compound	space group	case	theory	remark	result
monoclinic HfO$_2$	P2$_1$/c, no. 14	substitutional sulfur impurity at the oxygen site, O site, CN = 3 (Hf), d$_{avg}$ = 2.08 Å, M = 0 μB (q = +2), 1 μB (q = +1)	DD-r2SCAN	it has rearranged away from the named sites; a lower electronic state was found; one charge is never the lowest (negative U); such values missed their lab check	Franck–Condon energy E$_{FC}$ in final charge state +2, from the ground-state geometry of initial charge state +1 2.46 eV; Huang–Rhys S of the final charge state +2 after a vertical transition at the geometry of charge state +1 46; effective vibrational energy ħΩ of the charge +2 state along the +2/+1 configuration coordinate 51 meV; Franck–Condon energy E$_{FC}$ in final charge state +1, from the ground-state geometry of initial charge state +2 2.37 eV; Huang–Rhys S of the final charge state +1 after a vertical transition at the geometry of charge state +2 81; effective vibrational energy ħΩ of the charge +1 state along the +2/+1 configuration coordinate 27 meV
bare (001) surface of C54-TiSi$_2$	-	O atom (bonded to H and C, and to Ti of the surface) of intact adsorbed hexafluoroacetylacetone (enol), adsorbate coverage of 0.64 per nm²	r2SCAN ΔSCF on r2SCAN+rVV10 geometries	its lab check passed, but had no case like this; the thin slab distorts; the surface is metastable, as it has a lower form	Fermi-referenced O 1s XPS binding energy calibrated to a single measured peak 534.25 eV
gas-phase reaction SiCl3OCH(CH3)2 → CH3CHCH2 + SiCl3OH	-	-	ωB97M-V//PBE0-D3(BJ)	not checked against measurements	reaction enthalpy at 298 K 69.2 kJ/mol
InP	-	nitrogen–hydrogen defect pair ($\mathrm{N_{P}}$–$\mathrm{H_{i}}$), lowest-energy configuration for each charge state	DFT (r2SCAN)	-	lowest diagonal component of the elastic dipole tensor in its principal axes, for charge state +1 and a Fermi level at the valence band edge (positive if it swells the crystal) -4.6 eV; median eigenvalue of P$_{ij}$ for q = +1 and E$_F$ = E$_v$ (positive = lattice expansion) -4.6 eV; P$_{max}$(q = +1, E$_F$ = E$_{VBM}$), largest eigenvalue of the elastic dipole tensor (positive = expansion) 3.2 eV
gaseous HfCl2I	-	name: dichloroiodohafnium	B2GP-PLYP-D3(BJ)//ωB97X-D3(BJ)	not checked against measurements; probably a little low, as the bonds to iodine come out too short	vertical first electron affinity 1.30 eV; anion VDE 1.42 eV
gaseous TaCl4(StBu)	-	name: (tert-butanethiolato)tetrachlorotantalum	ωB97M-V without VV10//ωB97X-D3(BJ)	not checked against measurements	mean electronic polarisability at zero frequency 26.4 Å^3
reaction Ru(PhEt)(chd)* → Ru(cyclo[C(CHCH3)CHCHCHCHCH])(chd)* + H* on Ru(0001) precovered with 10.1 H per nm²	-	1.59 nm² cell, PhEt: ethylbenzene, chd: 1,3-cyclohexadiene	harmonic transition-state theory on RPBE//rev-vdW-DF2	the search may have missed a lower arrangement of the layer; any barrier to entering the layer is left out; may be too fast, as any rise to the separated fragments isn't counted	log₁₀ of the reaction probability per gas-surface collision at 300 °C, without blocking by the layer -15.4
unsaturated bond on a Ga atom bonded to three N atoms, close to the interface of SiO$_2$ on the polar faces of GaN	-	0.7 Å into the GaN from interface 1, the Ga face, (0001), of GaN against SiO2, total charge 0, reaction: among the atoms of Ga• + HCl, a step that breaks O-H and forms Ga-Cl	HISS	one path at one site in one model; a more direct path may be much lower; an end point may not be fully relaxed; no saddle lies above both ends; not checked against measurements	ΔE‡ (forward) 1.06 eV